First-principles data

| crystal | space group | system | method | remark | ΔEf [eV] |
|---|---|---|---|---|---|
| Ag₁₄GaSn | Amm2, #38 | Agᵢ×, 32-atom cell, chemical potentials of the pure elements | vdW-DF-cx | doubtful: it includes the strain energy of another functional's geometry | 2.0 |
| AuLaO₃ | P2₁/m, #11 | La_Au×, 30-atom cell, chemical potentials of the pure elements | r²SCAN+D4 | doubtful: it includes the strain energy of another functional's geometry | -6.8 |
| HfTiN | P3m1 | neutral Ti-on-Hf antisite, 27-atom cell, from the pure elements | r²SCAN+SOC | doubtful: it includes the strain energy of another functional's geometry | -0.1 |
| NaPdPS4 | Fmmm | neutral P-on-S antisite, 28-atom cell, from the pure elements | MACE-MPA-0 (machine-learned potential) | - | 1.6 |
| K₂Se₃Sn | P1̄, #2 | V_Sn×, 36-atom cell, chemical potentials of the pure elements | HSE06 | - | 2.3 |
| Mo₂Si₄TaTi | Pmm2, #25 | V_Si× (next to 2 Mo, 6 Si, 2 Ta and 2 Ti), 32-atom cell, chemical potentials of the pure elements | BLYP | doubtful: it includes the strain energy of another functional's geometry | 0.6 |
| Al₄MoNbPt₂ | Pmm2, #25 | Nb_Mo×, 32-atom cell, chemical potentials of the pure elements | HSE06 | doubtful: it includes the strain energy of another functional's geometry | -1.0 |
| Ba₂Cu₄GeSb₃ | P4̄m2, #115 | Sb_Cu× (site 1 of 3), 30-atom cell, chemical potentials of the pure elements | PBEsol | - | 1.4 |
| La6Al2O | Fm-3m | neutral Al vacancy, 36-atom cell, from the pure elements | r2SCAN | doubtful | 2.7 |
| Mg₂N₄SiSn | P222₁, #17 | V_Si×, 32-atom cell, chemical potentials of the pure elements | PBEsol | - | 11.7 |
| Co₃Cu₄Ni | Amm2, #38 | V_Cu× (next to 4 Co, 6 Cu and 2 Ni), 32-atom cell, chemical potentials of the pure elements | r²SCAN+rVV10 | doubtful: it includes the strain energy of another functional's geometry | 1.5 |
| Au₅InMn | P4/mmm, #123 | V_Mn×, 28-atom cell, chemical potentials of the pure elements | SOGGA | doubtful: it includes the strain energy of another functional's geometry | 0.5 |
| Al₃Cu₂Ru | P4/mmm, #123 | V_Al× (8-fold site), 24-atom cell, chemical potentials of the pure elements | vdW-DF3-opt2 | doubtful: it includes the strain energy of another functional's geometry | 1.3 |
| Ni₉Ta₂Y | R3̄m, #166 | V_Ni× (10-fold site), 36-atom cell, chemical potentials of the pure elements | PET-OMat-S (machine-learned potential) | - | 1.8 |
| PSb₃Zr₅ | P6₃/mcm, #193 | Sb_Zr× (17-fold site), 36-atom cell, chemical potentials of the pure elements | PET-OMAD-S (machine-learned potential) | - | 3.5 |
| Al₅Mg₇Sr | Cm, #8 | Mg_Al× (12-fold site), 26-atom cell, chemical potentials of the pure elements | PET-MAD-S 1.6 (machine-learned potential) | - | 0.0 |
| Hf6RhSn2 | P-62m | neutral Sn vacancy, 27-atom cell, from the pure elements | MS0 | doubtful: it includes the strain energy of another functional's geometry | 3.7 |
| In7As5Sb2 | Cm | neutral F interstitial, 42-atom cell, from the pure elements | rev-vdW-DF2 | doubtful: it includes the strain energy of another functional's geometry | -2.5 |
| Ba₂F₂Fe₂OS₂ | I4/mmm, #139 | V_O×, 36-atom cell, chemical potentials of the pure elements | r2SCAN | - | 4.0 |
| Ag₄Mg₆Y | P6̄m2, #187 | V_Ag× (9-fold site), 33-atom cell, chemical potentials of the pure elements | r2SCAN | - | 0.5 |
| HfN₅Ti₃Zr | R3m, #160 | V_Hf×, 40-atom cell, chemical potentials of the pure elements | r²SCAN+D3(BJ)-ATM+SOC | doubtful: it includes the strain energy of another functional's geometry | 2.5 |
| La₃ScSe₈Y₃ | R3̄m, #166 | Sc_Se× (5-fold site), 30-atom cell, chemical potentials of the pure elements | BEEF-vdW | doubtful: it includes the strain energy of another functional's geometry | 4.2 |
| CaSb₃ | C2/m, #12 | V_Sb× (5-fold site), 32-atom host supercell, Sb-rich regime | PBEsol | - | 0.9 |
| AgO₃Sb | C2/m, #12 | Ag_Sb×, 30-atom cell, chemical potentials of the pure elements | SevenNet-l3i5 (machine-learned potential) | - | 6.4 |
| Au₇Ca | Fm3̄m, #225 | Ca_Au× (next to 12 Au), 32-atom host supercell, Ca-rich regime | MS1 | doubtful: it includes the strain energy of another functional's geometry | -2.7 |
| Fe2Pd5Au | Pbam | neutral Au vacancy, 32-atom cell, from the pure elements | r2SCAN | - | 1.5 |
| Ga₁₂TiY₃ | P4/mmm, #123 | Gaᵢ×, 32-atom cell, chemical potentials of the pure elements | AM05 | doubtful: it includes the strain energy of another functional's geometry | 0.4 |
| Fe₉La₂Y | R3̄m, #166 | V_Fe× (site 2 of 3), 36-atom cell, chemical potentials of the pure elements | r2SCAN | - | 1.6 |
| Mg₂S₃Se₃Zn₄ | Cm, #8 | V_S× (site 1 of 3), 24-atom cell, chemical potentials of the pure elements | MACE-MPA-0 (machine-learned potential) | - | 3.9 |
| Bi₂Sr₃ | R3̄c, #167 | Xeᵢ×, 30-atom host supercell, Bi-rich regime | LDA | doubtful: it includes the strain energy of another functional's geometry | 0.9 |
| CuGa₄InO₈ | F4̄3m, #216 | V_O× (next to 3 Ga and 1 In), 28-atom cell, chemical potentials of the pure elements | r2SCAN | - | 4.2 |
| Al₄CoNi₂Pt | I4/mmm, #139 | Co_Pt×, 32-atom cell, chemical potentials of the pure elements | SCAN | doubtful: it includes the strain energy of another functional's geometry | 1.3 |